DFT results

[DFT-HSE06] rhombohedral CaTiB2O6 [R-3]: calculated minimum direct band gap = 4.97 eV, ρ = 3.26 g/cm3, energy relative to competing phases = 16 meV atom⁻¹
[DFT-r2SCAN] orthorhombic WNbB(1 1 1) slab [Cmcm]: vacuum work function = 4.64 eV
[DFT-r2SCAN] tetragonal BaGe2P2 [P42mc]: hydrogenic donor ionization energy ED = 14.5 meV, aB* of a hydrogen-like donor = 27.0 Å, effective static dielectric constant seen by a point charge = 18.4
[DFT-r2SCAN] cubic GaBa3O [Pm-3m]: maximum on-site magnetic moment = 0.32 μ_B, net magnetization = 0.05 T, abs((N_↑ − N_↓)/(N_↑ + N_↓)) at EF = 39 %, energy by which FM order is favored over the best competing order = 15 meV per magnetic atom
[r2SCAN+rVV10] rhombohedral In4CdP4Se [R3m]: mean atomic volume = 26.0 Å³ per atom
[r2SCAN+rVV10] MgHg3S4 [I-42m], (001) surface: ionisation energy = 6.06 eV
[DFT-r2SCAN] triclinic Au4Pd7Dy [P-1]: mean atomic volume = 16.5 Å³ per atom
[the study of adsorption in HSE06+D4 (starting from r2SCAN's structures)] rhombohedral Ba3Mn2O8 (barium manganate(V)) [R-3m], (0001) slab: ΔE_ads of H (HSE06-D4) = -0.62 eV